Simulation summary

cubic Co2MnS4 [Fd-3m] / PBE / density 4.54 g/cm3 / cohesion energy 4.23 eV atom⁻¹
Cs2MnS2 [Ibam] / r2SCAN+rVV10 / density 4.01 g/cm3 / energy above the lowest-energy combination of other phases -37 meV per atom / cohesion energy 3.60 eV atom⁻¹